Calculated properties

Q: What does r²SCAN give for Na at the Pb position in rock-salt PbSe (sublattice concentration 1/16)?
A: The unit cell dimension a is 6.147 Å, the mean dopant–neighbour distance over the 6 closest atoms is 3.057 Å and the volume change per atom is -1.510 %.

Q: What does r²SCAN give for Co at the Ir position in IrNi6Cu intermetallic (P4/mmm, tetragonal) (sublattice concentration 1/4)?
A: The unit cell dimension a is 3.546 Å, the lattice parameter c is 7.036 Å, the mean dopant–neighbour distance over the 12 closest atoms is 2.484 Å and the volume change per atom is -1.110 %.

Task: estimate the r²SCAN result for La2TaIr3Si4 (lanthanum tantalum iridium silicide) (P-4m2, tetragonal).
Answer: unit cell dimension a 4.177 Å and lattice parameter c 10.49 Å

Q: What does GGA-PBEsol give for Ga at the B position in TbIr3B2 (terbium iridium boride) (P6/mmm, hexagonal) (sublattice concentration 1/12)?
A: The unit cell dimension a is 5.412 Å, the lattice parameter c is 3.178 Å, the mean dopant–neighbour distance over the 6 closest atoms is 2.480 Å and the volume change per atom is 2.068 %.

Task: estimate the r²SCAN result for AlCu intermetallic (P2_1/m, monoclinic).
Answer: unit cell dimension a 2.808 Å, lattice parameter b 4.006 Å, lattice parameter c 4.894 Å, crystal density 5.655 g/cm^3, average nearest-neighbor distance 2.478 Å and lattice parameter β (conventional cell) 105.0 deg
In experiments on AlCu (η, C2/m), the density is 5.31 g/cm³.

Q: What does r²SCAN give for Pb at the Mo position in MoPt2 intermetallic (Cmcm, orthorhombic) (sublattice concentration 1/12)?
A: The unit cell dimension a is 8.359 Å, the lattice parameter b is 4.852 Å, the lattice parameter c is 4.552 Å, the mean dopant–neighbour distance over the 12 closest atoms is 2.857 Å and the volume change per atom is 1.483 %.

Task: estimate the r²SCAN result for Mg3WPt12 intermetallic (P4/mmm, tetragonal).
Answer: unit cell dimension a 3.930 Å and lattice parameter c 15.73 Å

Task: estimate the GGA-PBEsol result for Ca2MgRh2 intermetallic (C2/m, monoclinic).
Answer: unit cell dimension a 9.561 Å, lattice parameter b 5.741 Å, lattice parameter c 4.222 Å, crystal density 4.952 g/cm^3, average nearest-neighbor distance 2.767 Å and mean bond length at the Rh site for 3-fold coordination 2.621 Å